DFT results

With DFT (PBE), we obtain for AlIn3P2As2 (Fmm2, No. 42) a volume of 26.3 Å³ per atom.

Calculations on SnGe2SeTe2(11-20) surface (P3m1, No. 156) (4.2 Å thick film) with DFT (LDA) yield a surface energy of 0.34 J/m².

Calculations on rock-salt TiC with DFT (PBE) yield a density of states within about 0.4 eV of the Fermi level of 0.151 states/eV per atom.

With PBE+D3(BJ), we obtain for B2 CsBr(110) surface (12.0 Å thick film) an electron affinity of 1.11 eV.